Computed values

LDA predicts that CdHgSTe(11-20) (R3m, no. 160) (t_film = 4.4 Å) (remark: doubtful: it includes the strain energy of another functional's geometry) has a surface energy σ of 0.31 J/m².
PBE gives zinc-blende GaN(110) (F-43m, no. 216) (t_film = 14.6 Å) (remark: doubtful: it includes the strain energy of another functional's geometry) a surface energy σ of 1.88 J/m².
PBE predicts that LaCu2Ge2(100) (I4/mmm, no. 139) (t_film = 6.3 Å) (remark: doubtful: it includes the strain energy of another functional's geometry) has a surface energy σ of 1.40 J/m².
PBE predicts that Hf2ZrC3(10-10) (P-3m1, no. 164) (t_film = 11.4 Å) has a surface energy σ of 3.83 J/m².
PBE gives MgO(110) (t_film = 6.0 Å) a surface energy σ of 2.08 J/m². As measured, MgO (Fm-3m) has a surface energy of 1.2 J/m² (single crystal, solid-vapour).
PET-OMat-S (machine-learned potential) gives GaAl4As3Sb2(11-20) (R3m, no. 160) (t_film = 8.3 Å) a surface energy σ of 0.54 J/m².
PBE gives Si3CGe2(11-20) (P3m1, no. 156) (t_film = 7.3 Å) (remark: doubtful: it includes the strain energy of another functional's geometry) a surface energy σ of 0.55 J/m².
PBEsol gives C49-TiSi2(001) (t_film = 5.3 Å) a surface energy σ of 1.93 J/m².
optB88-vdW gives B2NP(11-20) (R3m, no. 160) (t_film = 5.8 Å) (remark: doubtful: it includes the strain energy of another functional's geometry) a surface energy σ of 0.09 J/m².
PBE predicts that Pb2SnSe3(100) (Immm, no. 71) (t_film = 6.4 Å) (remark: doubtful: it includes the strain energy of another functional's geometry) has a surface energy σ of 0.46 J/m².
MACE-MPA-0 (machine-learned potential) gives antifluorite K2PtCl6(111) (t_film = 5.8 Å) a surface energy σ of 0.07 J/m².
MACE-MPA-0 (machine-learned potential) predicts that ordered Cd0.5Hg0.5Se(11-20) (P3m1, no. 156) (t_film = 6.6 Å) has a surface energy σ of 0.19 J/m².
PBEsol predicts that Sr2NI(11-20) (R-3m, no. 166) (t_film = 7.9 Å) has a surface energy σ of 0.51 J/m².
WC predicts that beta-Si3N4(0001) (t_film = 7.3 Å) (remark: doubtful: it includes the strain energy of another functional's geometry) has a surface energy σ of 3.00 J/m². Measurements on Si3N4 (phase not stated) find a mean surface energy of 1.8 J/m² (powder, clean, not oxidised).
LDA predicts that AlB2-type MgB2(11-20) (P6/mmm, no. 191) (t_film = 7.6 Å) has a surface energy σ of 2.79 J/m².
PBE gives the (100) surface of CoNiSi4 (P4/nmm) (3.8 Å film) (remark: doubtful: it includes the strain energy of another functional's geometry) a surface energy σ of 1.43 J/m².
MACE-MPA-0 (machine-learned potential) gives FePdSi2(001) (P21, no. 4) (t_film = 9.3 Å) a surface energy σ of 1.49 J/m².
LDA predicts that B2 KCl(110) (t_film = 10.6 Å) (remark: doubtful: it includes the strain energy of another functional's geometry) has a surface energy σ of 0.29 J/m². Experimentally, KCl (Fm-3m) has a mean surface energy of 0.11 J/m² (298 K).
optB88-vdW gives ZrGeSi(010) (Fdd2, no. 43) (t_film = 11.4 Å) (remark: doubtful: it includes the strain energy of another functional's geometry) a surface energy σ of 1.71 J/m².
MACE-MPA-0 (machine-learned potential) gives PtCoAl(100) (I4mm, no. 107) (t_film = 5.5 Å) a surface energy σ of 1.48 J/m².
PBEsol gives the (010) surface of SnSi4C2Ge3 (Cm) (3.6 Å film) a surface energy σ of 0.93 J/m².
r2SCAN+D4 gives In2GaAs2Sb(11-20) (P3m1, no. 156) (t_film = 6.5 Å) (remark: doubtful: it includes the strain energy of another functional's geometry) a surface energy σ of 0.58 J/m².
r2SCAN predicts that the (001) surface plane of anhydrite (CaSO4) (Cmcm, no. 63) (t_film = 7.0 Å) has a surface energy σ of 0.43 J/m².
r2SCAN gives ordered Ta0.5Nb0.5Ru(100) (P2/m, no. 10) (t_film = 4.5 Å) (remark: doubtful: it includes the strain energy of another functional's geometry) a surface energy σ of 2.22 J/m².
PBEsol gives CdMgSSe(11-20) (P3m1, no. 156) (t_film = 4.2 Å) a surface energy σ of 0.38 J/m².
PBE gives CsCl-type LaZn(110) (Pm-3m, no. 221) (t_film = 5.3 Å) a surface energy σ of 0.82 J/m².
PBEsol predicts that the (10-10) surface of TiTaC2 (R-3m) (4.5 Å film) has a surface energy σ of 4.46 J/m².
PET-OMAD-S+D3(BJ) (machine-learned potential) gives WMo2Si6(001) (C222, no. 21) (t_film = 6.6 Å) a surface energy σ of 2.84 J/m².
vdW-DF-cx gives ordered Hf0.5Ti0.5Si(010) (Pmc21, no. 26) (t_film = 5.1 Å) (remark: doubtful: it includes the strain energy of another functional's geometry) a surface energy σ of 2.75 J/m².
PBEsol gives α-Cr(110) (t_film = 6.0 Å) (remark: doubtful) a surface energy σ of 3.67 J/m². Measurements on Cr (bcc, Im-3m) find a mean surface energy of 2.32 J/m² (best value, extrapolated to 0 K).
MACE-MPA-0 (machine-learned potential) predicts that the (11-20) surface of PdNi (R-3m) (4.0 Å film) has a surface energy σ of 1.71 J/m².
PBE predicts that PtAl(110) (P4/mmm, no. 123) (t_film = 11.4 Å) has a surface energy σ of 0.84 J/m².